Simulation summary

HSE06 predicts that MgCdS2 (space group R3m) (+0.5% uniaxial strain along [0001]) has a computed band gap of 2.9 eV. PBEsol predicts that GaBNP (space group P3m1, #156) (at 6 GPa) has a computed band gap of 0.6 eV. HSE06 predicts that ordered AlP$_{0.5}$Sb$_{0.5}$ (space group Cm, #8) has a computed band gap of 1.4 eV. LDA gives Rb$_2$ZrBr$_5$I (space group I4mm, #107) a computed band gap of 2.2 eV. HSEsol gives Zr$_3$Ti$_2$NbN$_6$ (space group P3m1, #156) a computed band gap of 0.0 eV. HSE06 predicts that half-Heusler ZrRhBi has a computed band gap of 1.4 eV. HSE06 gives AuAlS$_2$ (space group P3m1, #156) a computed band gap of 2.2 eV. PBEsol gives HgPbSnSe$_3$ (space group P3m1, #156) a computed band gap of 0.0 eV. RS-DDH gives InB$_3$N$_4$ (space group P$\bar{4}$3m, #215) (under biaxial strain of +1% in the (111) plane) a computed band gap of 4.7 eV. r2SCAN+D3(BJ) gives Be$_4$CdSSe$_4$ (space group Imm2, #44) a computed band gap of 3.1 eV. HSE12s predicts that GeSiC2 (space group R3m) (at 20 GPa) has a computed band gap of 0.8 eV. HSE03 predicts that La2AgP2O (space group C2/m) has a computed band gap of 0.4 eV.